Calculated properties

| Crystal | Space group | System | Functional | Remark | Result | observed |
|---|---|---|---|---|---|---|
| InGa5AsSb5 | P2, #3 | neutral Ga monovacancy (site 2 of 3), simulation box of 24 atoms | HSE06 | - | calculated largest energy gap near the Fermi level 0.406 eV; calculated energy separation between the highest filled and lowest empty states 0.000 eV | - |
| KYRuH6 | F-43m, #216 | neutral Y monovacancy, 72-atom supercell, referenced to the pure elements | HSE06 | - | defect formation energy 6.87 eV | - |
| MgZn3S2Se2 | P3m1, #156 | Te substitutional on S (site 2 of 4), 1 of 12 replaced | LDA | doubtful: it includes the strain energy of another functional's geometry | ΔE_sub 1.06 eV | - |
| Fe2Co4NiPd3 | P1, #1 | - | EAM (force field) | - | compression modulus 168 GPa | - |
| YScAuAg | F-43m, #216 | (110)-oriented surface, 4.9-Å-thick slab | PBEsol | - | surface energy γ 1.10 J/m2 | - |
| HfTi5Ga6 | Immm, #71 | - | PBEsol | - | atomic volume 15.6 Å³ per atom | - |
| Cs3MnH5 | I4/mcm, #140 | K substitutional on Cs (8-fold site), 1 of 12 replaced | r²SCAN | - | total magnetization of the cell 20 μB; highest spin moment of any atom 3.698 μB | - |
| Sn2NiF6 | P-3, #147 | - | PBEsol | - | compression modulus 24 GPa | - |
| RuGa2 | Fddd | - | HSE06 | - | calculated bandgap 0.59 eV | optical gap = 0.85 eV (300 K, direct) |
| lithium superoxide (LiO2) | Pa-3, #205 | (001)-oriented surface, 9.6-Å-thick slab | r2SCAN+D4 | - | valence band maximum below the vacuum level 5.08 eV | - |
| In2PAs | Pmc21 | (010) surface, 14.6 Å film | optB86b-vdW | - | valence band maximum below the vacuum level 5.00 eV | - |
| Ba2SrTiAl2O9 | P-3m1, #164 | - | WC | doubtful: the average over energy may be far from the value at the Fermi level itself, and can even change the other way | D(E) averaged from about 0.4 eV below to about 0.4 eV above EF 0.669 states/eV per atom | - |